Simulation summary

compound, symmetry, case, functional, remark, result
amorphous Ga-Zn oxide (Ga:Zn = 2:1), -, "O atom (bonded to 2 Ga and 1 Zn; 3.11 Å from the defect) at an O vacancy (charge +2; the missing O was bonded to 3 Ga; nearest metals Ga at 2.7 Å, Ga at 2.7 Å, Ga at 3.3 Å, Zn at 3.3 Å and Ga at 3.3 Å)", r2SCAN, such values missed their lab check; a learned potential made the glass, NQCC C_Q for ¹⁷O 5.53 MHz; ηQ 0.53
CdTe, F4̄3m, "in uniaxial strain normal to (100), lateral lattice held", r2SCAN, -, Cd-Te bond length (most elongated bond of this type) under a tensile strain of 15% 2.986 angstrom; Cd-Te bond length (most elongated bond of this type) under a tensile strain of 18% 3.018 angstrom; Cd-Te bond length (most elongated bond of this type) under a tensile strain of 21% 3.049 angstrom; Cd-Te bond length (most elongated bond of this type) under a tensile strain of 24% 3.082 angstrom
gas-phase reaction W(CO)5(NMe3) → W(CO)5 + NMe3, -, -, PBE0-D3(BJ), this method missed its lab check, reaction entropy at 298 K and 1 bar 165 J/(mol K)
"isolated Mn_ad on Pt(111) (biaxial tension, ε = 3%)", -, -, RPBE, the same calculation in r2SCAN+rVV10 missed its lab check on metal adatoms; the program warned about an electronic state, energy change on adsorbing an isolated atom on the surface (negative if bound) -3.628 eV
gas-phase protolysis Pt(CH3)CpCl2 + HCl → PtCpCl3 + CH4, -, -, PBE0-D3(BJ)//ωB97X-D3(BJ), the same calculation in ωB97M-V missed its lab check on transition metals' reaction enthalpies, reaction enthalpy ΔHr (298 K) -16.3 kJ mol⁻¹
an extra Ir atom in amorphous SiOₓ with x = 1.75, -, Fermi level at mid-gap, PBEsol on r²SCAN geometries, not checked against measurements; the glass is a bond-switching model; no lower charge was tried, thermodynamically stable charge state -1 e
In/Y co-substituted wurtzite AlN with cation-site fractions of 8.33% In and 8.33% Y, -, "stress-free, one quasi-random Al40In4Y4N48 cell, uniform polarization reversal through the layered hexagonal structure", r²SCAN+rVV10, -, "average anion displacement during polarization switching, measured against the cations 1.186 angstrom; average dynamical charge per anion along the switching path -2.98 e"
"chlorinated monoclinic HfO2(-111), with 2.3 terminal Cl and 6.9 bridging Cl per nm²", -, "O atom (bonded to H and C; donating an H bond to Cl) of intact adsorbed HCOOH, coverage 0.76 per nm²", r²SCAN ΔSCF on r²SCAN+rVV10 geometries, not checked against measurements, ΔBE(O 1s) vs. O bonded to H and C in HCOOH(g) -0.60 eV; initial-state contribution to the O 1s core-level shift relative to O bonded to H and C in gaseous HCOOH 1.29 eV; final-state (screening) part of the O 1s shift relative to O bonded to H and C in gaseous HCOOH -1.89 eV
amorphous InGaZnO4 with 6.9 OH per nm², -, "reaction OH* + HCOOH → O2CH* + H2O (surface group's replacement), 1.16 nm² cell", r²SCAN+rVV10, "not checked against measurements; a more strongly bound state lies off this path; one patch of a glass that a learned potential made; the gas binds more strongly elsewhere, from where a barrier would be higher", reactant adsorption energy (negative if bound) -1.06 eV
polar Pca2_1 Hf₀.₅Zr₀.₅O₂(001) slab between the Ti faces of two TiN(111) electrodes shorted together, -, "8 cation planes thick, ordered alloy, rock-salt TiN strained to fit the film, abrupt single-domain model, polarization counted from cubic fluorite, with 1/2 H added for each outermost cation at its top interface, at the top electrode", r²SCAN+rVV10, this method missed its lab check; includes any change in the interface's bonding, Φn(P away from electrode) − Φn(P toward electrode) -0.47 eV; effective electrode screening length (λ_eff) -0.039 angstrom
free-standing (101) slab of tetragonal (P42/nmc) Hf₀.₅Zr₀.₅O₂ with 6 cation layers, -, "indexed on a 3.6 × 3.6 × 5.2 Å cell, Hf and Zr in alternate planes, bare, doped with 1 N for O and 1 F for O per 45 Å² cell, dopants in the second cation layer", one-shot HSE06 on r²SCAN+rVV10 orbitals and geometries, not checked against measurements; the doped film is only metastable; the k-mesh can miss a band edge, ionization potential (IP) at the face nearest the dopants 7.06 eV; far-side ionization potential (IP) 7.90 eV; electron affinity χ on the dopant side 1.95 eV; EA (far face) 2.79 eV; theoretical E_gap (counting any surface states) 5.1 eV
hydroxylated wurtzite ZnO(0001) surface with 5.6 OH per nm² in bridge sites, -, "C atom (in C2H5OZn; bonded to 3 H and C) of the adsorbed product of the step O-ZnEt* + N2O → O-Zn(OEt)* + N2 (earlier: ZnEt2 binds at O-H and loses Et as C2H6), coverage 0.92 per nm²", PBEsol ΔSCF on r²SCAN+rVV10 geometries, not checked against measurements; the slab has an unscreened polarization field; the product may have lower forms, shift in C 1s core-electron binding energy from that of C bonded to 3 H and C in gas-phase ZnEt2 -2.51 eV